Calculated properties

Q: What does r2SCAN+rVV10//rev-vdW-DF2 give for Ti(CH3CH(CH3)O)4 adsorbed on Si/Ti-terminated C54-TiSi2(131) (axes a < b < c) (remark: the same calculation in rev-vdW-DF2 missed its lab check)?
A: The adsorption energy (negative if bound) is -4.00 eV and the formation energy (against Ti(s), CH4(g), H2O(g) and H2(g)) is 1.08 eV.

Task: estimate the PBEsol result for TiO2 in the rutile structure with In on 2 of the Ti sites and H on 2 of the interstitial sites in 8 formula units (lowest arrangement found, stress-free, space group Pm, the ideal rutile cell's axes a ≤ b) (remark: the same calculation in PBEsol on the r2SCAN+rVV10 structure missed its lab check).
Answer: optical permittivity along a 6.05, optical permittivity along b 6.28 and optical permittivity along c 6.60

Q: What does optB86b-vdW on r2SCAN geometries give for beryllium diffusing by the vacancy mechanism in tantalum carbide (space group Fm-3m, no. 225) (on C's site, paired with a vacancy of C) (remark: not checked against measurements; activation energies built on it missed their lab check)?
A: The migration barrier (in all three dimensions) is 2.72 eV and the top of the highest hop in which the guest moves (above the lowest guest-vacancy pair) is 2.72 eV.

Task: estimate the r2SCAN+rVV10//rev-vdW-DF2 result for the reaction Rh(EtCp)(chd)* → Rh(cyclo[CH2CHCHCHCHCH])(EtCp)* + H* on Rh(111) precovered with 7.6 O per nm² (1.57 nm² cell, chd: 1,3-cyclohexadiene) (remark: the same calculation in rev-vdW-DF2 missed its lab check on clean surfaces' barriers; the layer has a lower arrangement that the search missed; counts from the reactant's rearranged layer; the top may be too high, as its layer is in a higher form than the reactant's; the search may have missed a lower arrangement of the layer; any barrier to entering the layer is left out; the slab's lower magnetic state isn't used).
Answer: energy of the transition state relative to the gas-phase reactant -1.25 eV

Task: estimate the RPBE-D3(0) on r2SCAN+rVV10 geometries result for a single O atom on suspended graphene containing a Stone–Wales defect (remark: r2SCAN+rVV10 missed the one such barrier measured; bonds of the sheet break open; only between two bound sites, not for getting free; partly strain, at r2SCAN+rVV10's lattice constant).
Answer: barrier to pass through the sheet from where it lands 2.46 eV

Q: What does PBEsol give for the band of the Si-O stretch of OH bonded to Hf and Si (one mode per cell) at the reacting site after the step O-HfCl2(OH)* + H2O → O-HfCl(OH)2* + HCl (earlier: HfCl4 binds at O-H and loses Cl as HCl, then H2O replaces the grafted group's Cl with OH, releasing HCl) on low-cristobalite SiO2(101) (single-silanol coverage: 4.9 nm⁻²) (1.6 nm² cell) (remark: not checked against measurements; the product may have lower forms)?
A: The infrared intensity (per cell, field normal to the surface) is 28 km/mol.

Task: estimate the RPBE//rev-vdW-DF2 result for Si2Cl6 on IrSi(011) (axes b < a < c), Si termination, precovered with 19.1 Ir per nm² (1.57 nm² cell) (remark: the same calculation in rev-vdW-DF2 missed its lab check on clean surfaces; the surface itself rearranges).
Answer: adsorption energy (negative if bound) 0.62 eV

Q: What does PBEsol give for Mg-segregated Cu(111)/W(110) coincidence interface (one solute atom per 1.11 nm², matched at 10:8 surface cells, rotated by 5.3°, W strained by -0.3% and -2.3%) (remark: not checked against measurements; an idealized interface, with no sites tried inside the W)?
A: The segregation energy from a substitutional site in bulk Cu (negative if bound) (most stable site) is -0.10 eV.

Task: estimate the r2SCAN+rVV10//rev-vdW-DF2 result for the reaction Ru(acac)2(CO)2(g) + 6 AlH3(N(CH3)3)(g) → RuAl6(s) + 6 N(CH3)3(g) + 2 CH3CHCH2(g) + 6 CO(g) + 10 H2(g) (acac: acetylacetonate) (remark: this method missed its lab check, putting depositions too far uphill).
Answer: electronic reaction energy 6.38 eV, reaction free energy with each gas at 1 bar (200 °C) -5.77 eV, reaction free energy with each gas at 1 bar (300 °C) -8.05 eV and reaction free energy with each gas at 1 bar (400 °C) -10.35 eV

Q: What does r2SCAN give for Cl on the N site at the (11-21) twin boundary in WC-type TaN (one solute atom per 0.66 nm²) (remark: not checked against measurements; the host has moments that may be an artifact)?
A: The Rice-Wang change in the work of separation per solute atom (negative if embrittling) (solute left where the cleavage finds it) is -4.19 eV, the change in the work of separation per area (solute left where the cleavage finds it) is -1.02 J/m² and the free-surface segregation energy from a substitutional site in bulk TaN (negative if bound) (solute left where the cleavage finds it) is -5.70 eV.

Q: What does harmonic transition-state theory on optB88-vdW//rev-vdW-DF2 give for the reaction Al(CH3)2Cl* → Al(CH3)2* + Cl* on Al/Ir-terminated IrAl(110) precovered with 15.6 Ir per nm² (1.02 nm² cell) (remark: the same calculation in rev-vdW-DF2 missed its lab check on clean surfaces' barriers; the barrier may be far too high, as the path may not begin at the reactant's lowest pose; may be too fast, as any rise to the separated fragments isn't counted)?
A: The log10 of the reaction probability per collision from the gas (300 °C) is 0.0.

Task: estimate the r2SCAN result for a free-standing 1.29 nm thick (001) film of Pt2Si (space group I4/mmm) (9 atomic layers, both faces Si-terminated, 300 K, current along [110]) (remark: not checked against measurements).
Answer: ballistic conductance per width (Fermi level shifted by -0.2 eV) 8.98 G₀/nm, ballistic conductance per width (Fermi level shifted by -0.1 eV) 8.53 G₀/nm, ballistic conductance per width (Fermi level shifted by +0.1 eV) 6.81 G₀/nm and ballistic conductance per width (Fermi level shifted by +0.2 eV) 6.91 G₀/nm